First-principles data

* strontium orthostannate in P42/ncm, Lu(Sr), 1 in 8: r²SCAN cell length a 5.804 angstrom, cell parameter along the c axis 12.48 angstrom, average distance from the dopant site to its 7 nearest neighbors 2.480 angstrom, per-atom volume change ΔV/V0 0.922 %
* FeIr3 in Pm-3m, Pt(Ir), 16.7% Pt: GGA-PBEsol (remark: doubtful) N(E) within ~0.4 eV of EF 1.146 states/eV per atom, maximum atom-resolved spin moment 2.770 μ_B
* L12 TaCo3, Mg(Ta), 1 in 8: HSE ΔE_sub 2.05 eV
* CaSnBr4 in C2/m, Ca(i)^{0}, 36-atom cell: r²SCAN+rVV10 displacement d_max of the most displaced host atom 2.563 angstrom
* ZrNi3Ge2 in P63/mmc: MACE-MPA-0 (machine-learned potential) single-crystal elastic constant C44 58.08 GPa, ν_VRH 0.334, polycrystalline longitudinal sound velocity 5.463 km s⁻¹, shear sound speed (polycrystalline) 2.728 km s⁻¹, θD^el 379.8 K
* MnFe5Al6 in Cmmm, (010)-oriented surface, 6.1 Å film: HSEsol (remark: doubtful) WF 4.67 eV
* ZrCo4P2 in P42/mnm: GGA-PBEsol ΔHf -0.86 eV per atom
* YZnRhGe2 in I-4m2, (100) surface, 6.0 Å film: r²SCAN WF 4.27 eV
* Sc4Sb3Se in Pmm2: GGA-PBEsol N(E) within ~0.4 eV of EF 0.402 states/eV per atom
* NbW2S4Te2 in Cm, sheet, 2 layers: BEEF-vdW WF 5.59 eV
* Be2Zn2STe3 in P-4m2, Au(Be), 1 in 8: rSCAN (remark: doubtful: it includes the strain energy of another functional's geometry) ΔE_sub 1.56 eV
* chalcopyrite magnesium silicon phosphide in I-42d, Ge(P), 1 in 20: GGA-PBEsol total spin magnetic moment of the cell 1 μ_B, maximum atom-resolved spin moment 0.221 μ_B
* PbCd2STe2 in P3m1, (11-20)-oriented surface, 4.7 Å film: r²SCAN E_surf 0.21 J m⁻²
* BaAuSbSe3 in P21/m: GGA-PBEsol mean atomic volume 26.5 Å^3/atom
* Ru2Co2CuAl5 in P4/mmm: r²SCAN+rVV10 (remark: doubtful) N(E) within ~0.2 eV of EF 0.316 states/eV per atom
* FePd4 in I4/m: DFT-LDA calculated band-gap energy 0.00 eV
* Na2PdSe2 in Cmc21, Cl(Se) (site 2 of 2), 8.33% Cl: HSE calculated largest Eg near the Fermi energy 0.853 eV, calculated energy gap between occupied and unoccupied states 0.303 eV, total spin magnetic moment of the cell 1 μ_B, maximum atom-resolved spin moment 0.315 μ_B
* cubic Laves phase ZrCo2, V(Zr)^{0}, 24-atom cell: GGA-PBEsol N(E) within ~0.4 eV of EF 1.349 states/eV per atom
* Hf3Zr2Ti2N7 in C2/m: r²SCAN+SOC ΔHf -1.89 eV per atom
* Cd3SSe2 in Cc: HSE calculated minimum vertical band gap 1.638 eV
* GeSi3 in P-4m2, Co substituting for Si (site 3 of 4), 1 in 24: DFT-LDA total spin magnetic moment of the cell 0.997 μ_B, maximum atom-resolved spin moment 0.630 μ_B
* chalcopyrite CuBSe2, Ga(Cu), 1 in 8: HSE (remark: doubtful) total spin magnetic moment of the cell 0.250 μ_B, maximum atom-resolved spin moment 0.059 μ_B
* HfVGa in P4/nmm, (100) surface, 9.2 Å film: DFT-LDA (remark: doubtful: it includes the strain energy of another functional's geometry) E_surf 2.54 J m⁻²
* Ti3CuZn2 in P4/mmm, Cu(Zn)^{0}, 24-atom cell: HSE N(E) within ~0.4 eV of EF 0.801 states/eV per atom